compound & system & method & remark & shortest interfacial N-Ga bond, adsorbate N to substrate Ga [angstrom] & shortest interfacial Ga-O bond, adsorbate Ga to substrate O [angstrom] & O-H(surf)···N hydrogen bond length (shortest, H···N) [angstrom] & maximum change in Ga–N bond length upon adsorption [angstrom] & maximum change in C–N bond length upon adsorption [angstrom] & maximum change in C–H bond length upon adsorption [angstrom] \\
\hline
Ga(NMe2)3 adsorbed on hydroxylated β-Ga2O3(010), with 5.8 terminal OH and 5.8 bridging OH per nm² & coverage 0.73 per nm², intact & r2SCAN+rVV10 & at best metastable, as a reacted form is lower in r2SCAN+rVV10 & 2.21 & 1.91 & 1.62 & 0.152 & 0.032 & -0.010 \\